* AgCuZrTe3 in C2/m, positive charge carriers (holes): r²SCAN + SOC (remark: The undoped crystal's own electrons and holes change the coefficient by 10 μV/K or more up to 10¹⁸ per cm³ at 300 K, up to 10¹⁹ at 600 K and up to 10²⁰ at 900 K, and the second set's often at heavier doping and lower temperature too. Those values hang on the gap, and on giving electrons and holes the same relaxation time. r2SCAN usually makes a gap too narrow. HSE06 gives these bands a gap of 0.54 eV) Seebeck coefficient S at room temperature and doping concentration 1e+18 cm⁻³ 392 uV/K, Seebeck coefficient S at room temperature and doping concentration 1e+19 cm⁻³ 221 uV/K, Seebeck coefficient S at room temperature and doping concentration 1e+20 cm⁻³ 84 uV/K, Seebeck coefficient S at room temperature and doping concentration 1e+21 cm⁻³ 34 uV/K
* Ca2TiO4 in I4/mmm, electron transport: r²SCAN + SOC Seebeck coefficient S at room temperature and doping concentration 1e+18 cm⁻³ -545 uV/K, Seebeck coefficient S at room temperature and doping concentration 1e+19 cm⁻³ -347 uV/K, Seebeck coefficient S at room temperature and doping concentration 1e+20 cm⁻³ -151 uV/K, Seebeck coefficient S at room temperature and doping concentration 1e+21 cm⁻³ -22 uV/K
* cadmium oxide (CdO) in P63mc, electron transport: r²SCAN + SOC (remark: The undoped crystal's own electrons and holes change the coefficient by 10 μV/K or more up to 10¹⁸ per cm³ at 300 K, up to 10¹⁹ at 600 K and up to 10¹⁹ at 900 K, and the second set's often at heavier doping and lower temperature too. Those values hang on the gap, and on giving electrons and holes the same relaxation time. r2SCAN usually makes a gap too narrow. HSE06 gives these bands a gap of 1.03 eV) Seebeck coefficient S at room temperature and doping concentration 1e+18 cm⁻³ -121 uV/K, Seebeck coefficient S at room temperature and doping concentration 1e+19 cm⁻³ -57 uV/K
* yttrium metaphosphate (YP3O9) in Cc, electron transport: r²SCAN + SOC Seebeck coefficient S at room temperature and doping concentration 1e+18 cm⁻³ -418 uV/K, Seebeck coefficient S at room temperature and doping concentration 1e+19 cm⁻³ -227 uV/K, Seebeck coefficient S at room temperature and doping concentration 1e+20 cm⁻³ -76 uV/K
* scheelite LuNbO4 in I41/a, electrons: r²SCAN + SOC Seebeck coefficient S at room temperature and doping concentration 1e+18 cm⁻³ -747 uV/K, Seebeck coefficient S at room temperature and doping concentration 1e+19 cm⁻³ -549 uV/K, Seebeck coefficient S at room temperature and doping concentration 1e+20 cm⁻³ -354 uV/K, Seebeck coefficient S at room temperature and doping concentration 1e+21 cm⁻³ -169 uV/K
* Ag2B2SeS3 in C2, positive charge carriers (holes): r²SCAN + SOC Seebeck coefficient S at room temperature and doping concentration 1e+18 cm⁻³ 519 uV/K, Seebeck coefficient S at room temperature and doping concentration 1e+19 cm⁻³ 330 uV/K, Seebeck coefficient S at room temperature and doping concentration 1e+20 cm⁻³ 192 uV/K, Seebeck coefficient S at room temperature and doping concentration 1e+21 cm⁻³ 102 uV/K
* BaH2SiP4O14 in P-1, positive charge carriers (holes): r²SCAN + SOC (remark: The holes are so heavy that they may hop rather than move in bands, which the calculation assumes) Seebeck coefficient S at room temperature and doping concentration 1e+18 cm⁻³ 765 uV/K, Seebeck coefficient S at room temperature and doping concentration 1e+19 cm⁻³ 567 uV/K, Seebeck coefficient S at room temperature and doping concentration 1e+20 cm⁻³ 368 uV/K, Seebeck coefficient S at room temperature and doping concentration 1e+21 cm⁻³ 166 uV/K
* layered LiRhO2, electron transport: r²SCAN + SOC Seebeck coefficient S at room temperature and doping concentration 1e+18 cm⁻³ -674 uV/K, Seebeck coefficient S at room temperature and doping concentration 1e+19 cm⁻³ -476 uV/K, Seebeck coefficient S at room temperature and doping concentration 1e+20 cm⁻³ -281 uV/K, Seebeck coefficient S at room temperature and doping concentration 1e+21 cm⁻³ -113 uV/K